Simulation summary

- Si-terminated IrSi(011) bearing a NH$_{3}$ adlayer (axes b < a < c), slab cell with a surface area of 1.57 nm²: rev-vdW-DF2 (remark: the program warned about an electronic state) work function at a coverage of 5.1 per nm² 1.96 eV, mean Bader charge per adsorbate at 5.1 per nm² -0.13 e
- adsorbed layer of CH$_{2}$CHCH$_{2}$ on Si-terminated CoSi$_{2}$(111), slab cell with a surface area of 1.12 nm²: rev-vdW-DF2 (remark: the surface itself rearranges; a forced packing, past saturation) work function at a coverage of 9.0 per nm² 4.00 eV, mean Bader charge per adsorbate at 9.0 per nm² -0.68 e
- cubic RuAl (space group Pm-3m), free-standing 0.81 nm diameter [111] nanowire, 20 atoms per unit cell, composition Al$_{10}$Ru$_{10}$: PBEsol on rescaled r2SCAN geometries (remark: this method missed its lab check on elements' work functions) work function Φ 4.50 eV
- cubic Mo (space group Im-3m), free-standing 0.63 nm thick (100) film, 4-layer slab: r2SCAN meta-GGA (remark: this method missed its lab check on elements' work functions; magnetic here, unlike the bulk, perhaps spuriously) work function Φ 3.74 eV
- cubic NiAl (space group Pm-3m), free-standing 1.49 nm diameter [111] nanowire, 74 atoms per unit cell, composition Al$_{37}$Ni$_{37}$: RPBE on rescaled r2SCAN geometries (remark: this method missed its lab check on elements' work functions) work function Φ 4.56 eV
- an adlayer of atomic C on Co/Si-terminated CoSi(100), 1.17 nm² cell: rev-vdW-DF2 (remark: the surface itself rearranges) work function at a coverage of 6.8 per nm² 4.91 eV, mean Bader charge per adsorbate at 6.8 per nm² -1.56 e, work function at a coverage of 8.5 per nm² 4.83 eV, mean Bader charge per adsorbate at 8.5 per nm² -1.61 e
- coherent epitaxial Ni layer on clean TiC(100), 1 ML film: r2SCAN+rVV10 Φ 3.90 eV, minimum first-layer–substrate C distance 1.81 Å, mean Bader charge per first-layer atom -0.09 e, unsigned Hirshfeld spin moment per atom in the outermost layer 0.43 μB, surface d-band center vs. E$_{F}$, top layer -1.38 eV
- fluorine adatom layer on the silicon-terminated TaSi$_{2}$(10-12) surface, slab cell with a surface area of 1.53 nm²: rev-vdW-DF2 (remark: the surface itself rearranges; at best metastable in rev-vdW-DF2; may be far too high, as forms that rebuild the surface were set aside) work function at a coverage of 21.0 per nm² 6.74 eV, mean Bader charge per adsorbate at 21.0 per nm² -0.84 e